Computed values

[BEEF-vdW] rhombohedral WC2 in R-3m: volume = 9.3 Å3/atom